First-principles data

cubic In2O3 (space group Ia-3) in which Se replaces 1.04% of the O atoms (4.8×10²⁰ cm⁻³), periodic dopants in the neutral charge state, lattice vectors of the r2SCAN-relaxed undoped host, spin-orbit effects omitted; TASK on r²SCAN geometries (remark: not checked against measurements); calculated mean energy of the third-lowest impurity band in the gap (above the valence band edge): 0.73 eV; calculated bottom of the third-lowest impurity band in the gap (above the valence band edge): 0.72 eV; calculated top of the third-lowest impurity band in the gap (above the valence band edge): 0.750 eV; filling of the third-lowest impurity band in the gap: 100 %; share on Se of the third-lowest impurity band in the gap: 30 %; share on Se's neighbors of the third-lowest impurity band in the gap: 7 %
monoclinic β polymorph of Ga2O3 (C2/m) with O-site I doping (site fraction 5.56%, dopant density 3.2×10²¹/cm³), supercell with periodic neutral dopants, site neighbouring 3 Ga with 1 at tetrahedral sites, lattice constants from r2SCAN for the undoped host, no spin-orbit; TASK on r²SCAN geometries (remark: not checked against measurements; the valence band edge is ill-defined); calculated mean energy of the third-lowest impurity band in the gap (above the valence band edge): 1.09 eV; calculated bottom of the third-lowest impurity band in the gap (above the valence band edge): 0.94 eV; calculated top of the third-lowest impurity band in the gap (above the valence band edge): 1.28 eV; filling of the third-lowest impurity band in the gap: 100 %; share on I of the third-lowest impurity band in the gap: 44 %; share on I's neighbors of the third-lowest impurity band in the gap: 3 %